Task: estimate the DFT-LDA result for HgZnBiBr in P3m1.
Answer: N(E) within ~0.2 eV of E_F 0.193 states/eV per atom and average electron speed at the Fermi level 4.470 10⁵ m/s